Task: estimate the DFT (r2SCAN) result for Cs2SeF6 in Fm-3m (no spin).
Answer: energy of formation -2.40 eV per atom

Task: estimate the DFT (r2SCAN) result for BeYB₄ in Cmmm.
Answer: energy of formation -0.47 eV per atom

Task: estimate the DFT (PBE) result for CuBS2 in I-42d.
Answer: energy of formation -0.35 eV per atom

Task: estimate the r2SCAN+U result for NiLi₂IO₆ in R3.
Answer: energy of formation -1.20 eV per atom

Task: estimate the r2SCAN+U result for FeK₂SiO₄ in Pc.
Answer: energy of formation -2.33 eV per atom

Experimentally, Ca(NH2)2 (I41/amd) has a formation enthalpy of -383.4 kJ/mol, or -0.5677 eV/atom.
Q: What does r2SCAN+rVV10 give for Ca(NH₂)₂ (calcium amide) in I4₁/amd?
A: The energy of formation is -0.71 eV per atom.

Q: What does DFT (r2SCAN) give for Nb2BC in Cmcm?
A: The energy of formation is -0.73 eV per atom.

As measured, Cs2ZrCl6 (Fm-3m) has a formation enthalpy of -1992 kJ/mol, or -2.294 eV/atom (298 K).
Task: estimate the HSEsol result for Cs2ZrCl6 in Fm-3m.
Answer: energy of formation -2.20 eV per atom

Task: estimate the r2SCAN+rVV10 result for C₂Cl₆ (hexachloroethane) in C2/m.
Answer: energy of formation -0.30 eV per atom

Task: estimate the r2SCAN+rVV10 result for Tl2PdBr5Cl in Cm.
Answer: energy of formation -0.69 eV per atom

Task: estimate the DFT (r2SCAN) result for GdRb₃F₆ in I4/m.
Answer: energy of formation -3.49 eV per atom

Q: What does r2SCAN+D4 give for IrTeCl in Pnma?
A: The energy of formation is -0.45 eV per atom.